DFT results

With DFT (r2SCAN), we obtain for triclinic BaCo<sub>2</sub>SnN<sub>2</sub> in #1 a ΔH<sub>f</sub> of -0.16 eV/atom.

Calculations on K4(OCN)Br3 in Pnma with SCAN yield a ΔH<sub>f</sub> of -1.60 eV/atom.